{"formula": "hexagonal tricopper silicide (Cu3Si)", "sg": "P63/mmc, #194", "measured": "Cu3Si (phase not stated): resistivity = 53 μΩ cm (film, 293 K)", "xc": "GGA-PBEsol", "resistivity from phonons at 300 K (in the basal plane) [μΩ cm]": 6.443, "resistivity from phonons at 300 K (along c) [μΩ cm]": 5.584, "electron-phonon coupling constant λ": 0.272, "electrons' mean free path at 300 K [nm]": 14.67}
{"formula": "tetragonal Zr3Zn", "sg": "I4/mmm, #139", "xc": "GGA-PBEsol", "resistivity from phonons at 300 K (in the basal plane) [μΩ cm]": 36.80, "resistivity from phonons at 300 K (along c) [μΩ cm]": 44.22, "electron-phonon coupling constant λ": 0.330, "electrons' mean free path at 300 K [nm]": 5.432}
{"formula": "YNiSiN", "sg": "P4/nmm", "case": "on the lattice of LaNiSiN", "xc": "GGA-PBEsol", "resistivity from phonons at 300 K (in the basal plane) [μΩ cm]": 31.66, "resistivity from phonons at 300 K (along c) [μΩ cm]": 66.77, "electron-phonon coupling constant λ": 0.458, "electrons' mean free path at 300 K [nm]": 4.532}
{"formula": "rhombohedral Sr2AuCu", "sg": "R3m, #160", "xc": "r²SCAN", "resistivity from phonons at 300 K (in the basal plane) [μΩ cm]": 12.30, "resistivity from phonons at 300 K (along c) [μΩ cm]": 14.33, "electron-phonon coupling constant λ": 0.176, "electrons' mean free path at 300 K [nm]": 17.09}
{"formula": "CuAu-type InMg", "xc": "r²SCAN", "resistivity from phonons at 300 K (in the basal plane) [μΩ cm]": 5.302, "resistivity from phonons at 300 K (along c) [μΩ cm]": 6.228, "electron-phonon coupling constant λ": 0.502, "electrons' mean free path at 300 K [nm]": 15.14}
{"formula": "tetragonal La2ScCu", "sg": "P4mm, #99", "case": "cell parameters taken from La2ScAg", "xc": "GGA-PBEsol", "remark": "doubtful", "resistivity from phonons at 300 K (in the basal plane) [μΩ cm]": 120.4, "resistivity from phonons at 300 K (along c) [μΩ cm]": 204.6, "electron-phonon coupling constant λ": 1.686, "electrons' mean free path at 300 K [nm]": 0.969}
{"formula": "trigonal MgYCu2Si2", "sg": "P-3m1, #164", "case": "cell parameters taken from MgYPt2Si2", "xc": "GGA-PBEsol", "resistivity from phonons at 300 K (in the basal plane) [μΩ cm]": 24.86, "resistivity from phonons at 300 K (along c) [μΩ cm]": 22.96, "electron-phonon coupling constant λ": 0.462, "electrons' mean free path at 300 K [nm]": 7.192}
{"formula": "hexagonal BaNiCuSi", "sg": "P63mc, #186", "xc": "r²SCAN", "resistivity from phonons at 300 K (in the basal plane) [μΩ cm]": 12.62, "resistivity from phonons at 300 K (along c) [μΩ cm]": 226.7, "electron-phonon coupling constant λ": 0.335, "electrons' mean free path at 300 K [nm]": 7.774}
{"formula": "hexagonal Sc3PdAl3Si2", "sg": "P-62m, #189", "xc": "r²SCAN", "resistivity from phonons at 300 K (in the basal plane) [μΩ cm]": 35.05, "resistivity from phonons at 300 K (along c) [μΩ cm]": 60.72, "electron-phonon coupling constant λ": 0.406, "electrons' mean free path at 300 K [nm]": 6.100}
{"formula": "hexagonal Ti4AsSiN2", "sg": "P-6m2, #187", "xc": "r²SCAN", "resistivity from phonons at 300 K (in the basal plane) [μΩ cm]": 22.89, "resistivity from phonons at 300 K (along c) [μΩ cm]": 51.61, "electron-phonon coupling constant λ": 0.387, "electrons' mean free path at 300 K [nm]": 5.574}
{"formula": "hexagonal TaHfInC", "sg": "P-6m2, #187", "case": "cell parameters taken from TaNbInC", "xc": "GGA-PBEsol", "resistivity from phonons at 300 K (in the basal plane) [μΩ cm]": 19.85, "resistivity from phonons at 300 K (along c) [μΩ cm]": 35.27, "electron-phonon coupling constant λ": 0.252, "electrons' mean free path at 300 K [nm]": 10.29}
{"formula": "hexagonal TaTiSi", "sg": "P-62m, #189", "case": "cell parameters taken from ZrTiSi", "xc": "GGA-PBEsol", "remark": "doubtful", "resistivity from phonons at 300 K (in the basal plane) [μΩ cm]": 140.4, "resistivity from phonons at 300 K (along c) [μΩ cm]": 176.1, "electron-phonon coupling constant λ": 0.453, "electrons' mean free path at 300 K [nm]": 2.160}